Simulation summary

r2SCAN meta-GGA gives InLaPt4 in No. 216 an average DOS within approximately ±0.4 eV of the Fermi level of 0.421 states/eV per atom.

DFT (PBEsol) predicts that an AsNZr2(110) slab in No. 123 (10.1-Å-thick slab) has a work function Φ of 3.87 eV.

r2SCAN+SOC predicts that the (100) surface of NbRu3 in I4/mmm (7.7 Å film) has a work function Φ of 4.38 eV.

DFT (PBEsol) predicts that a neutral silicon vacancy defect in B31 NiSi (32-atom supercell, Si-rich conditions) has a defect formation energy of 2.24 eV.

optB88-vdW predicts that hafnium-site zirconium (12-fold site) in As2Hf6V in No. 157 (1 in every 18 substituted) has an average DOS within approximately ±0.4 eV of the Fermi level of 0.768 states/eV per atom.

DFT (PBEsol) predicts that an ordered Sc2Ga0.5Al0.5N(11-20) slab in No. 187 (8.0-Å-thick slab) has an average DOS within approximately ±0.2 eV of the Fermi level of 0.658 states/eV per atom.

MS1 predicts that neutral antisite magnesium on the lithium sublattice in FrLiMgTe2 in No. 119 (pure-element reservoirs, 25-atom supercell) (remark: doubtful: it includes the strain energy of another functional's geometry) has a defect formation energy of 2.15 eV.

DFT (PBEsol) predicts that antimony-site germanium in Ga3Hf3Sb3Ti7 in No. 189 (1 in every 6 substituted) has an average DOS within approximately ±0.4 eV of the Fermi level of 0.739 states/eV per atom.

PET-OMat-S (machine-learned potential) predicts that CoCu4Hf4Ir3Sc4 in No. 215 has an incompressibility of 140 GPa.

DFT-LDA predicts that a (111)-oriented slab of Al3Dy (thickness: approx. 7 Å) has an average DOS within approximately ±0.2 eV of the Fermi level of 3.497 states/eV per atom and a largest atomic spin magnetic moment of 4.761 Bohr magnetons.

PET-MAD-S 1.6 (machine-learned potential) gives NPdTi2 in No. 194 a Voigt–Reuss–Hill shear modulus of 73.18 GPa, a polycrystalline Young's modulus (Hill) of 194.3 GPa, a C11 of 306.4 GPa, a C12 of 112.2 GPa, a C13 of 131.6 GPa and a C33 of 332.9 GPa.

DFT-LDA predicts that a (010)-oriented slab of CoFeSi (t ≈ 7 Å, outermost Co atoms replaced with Hf) has a work function Φ of 3.21 eV.

DFT (PBEsol) predicts that a (110)-oriented slab of Te4Ti3 (t ≈ 7 Å, outermost Te atoms replaced with S) has a work function Φ of 4.49 eV.

r2SCAN meta-GGA predicts that a Ga2HfTi2(100) slab in No. 127 (10.8-Å-thick slab) has a work function Φ of 4.01 eV.

DFT (PBEsol) gives a neutral manganese vacancy defect in Hf5MnSb2 in No. 15 (32-atom simulation cell) (remark: doubtful) a total magnetization of the cell of 0.000 Bohr magnetons.

DFT (PBEsol) predicts that a FeNi2(001) slab in No. 63 (7.0-Å-thick slab) has a surface energy σ of 2.70 J m-2.

r2SCAN meta-GGA predicts that sulfur-site phosphorus in Pb3SZr5 in No. 193 (1 in every 4 substituted) has a substitution energy of 0.50 eV.

vdW-DF predicts that half-Heusler ZrNiGe in F-43m has a hole effective mass mh* harmonically averaged over directions of 0.603 m_e.

HSE06 hybrid DFT predicts that a neutral Cr vacancy in CrAsSe in P213 (24-atom cell, from the pure elements) has a defect formation energy of 3.85 eV.

DFT-LDA predicts that IrMg6 in No. 63 has an average DOS within approximately ±0.4 eV of the Fermi level of 0.444 states/eV per atom.

MACE-MPA-0 (machine-learned potential) predicts that Ir2Te2Y7 in No. 44 has a mean atomic volume of 27.0 Å3/atom.

r2SCAN meta-GGA gives a neutral Hf vacancy (next to 3 C and 3 N) in Hf4Cr2CN5 in P-3m1 (48-atom cell) an average DOS within approximately ±0.4 eV of the Fermi level of 0.244 states/eV per atom, a spin polarization near the Fermi level of 8.97 %, a total magnetization of the cell of 21.88 Bohr magnetons and a largest atomic spin magnetic moment of 2.641 Bohr magnetons.

HSE06 hybrid DFT gives a neutral C vacancy in Zr3TaC2N2 in R-3m (32-atom cell, from the pure elements) (remark: doubtful: it includes the strain energy of another functional's geometry) a defect formation energy of 1.24 eV.

r2SCAN+D4 gives an Al2NP(010) slab in No. 8 (5.2-Å-thick slab) a surface energy σ of 1.36 J m-2.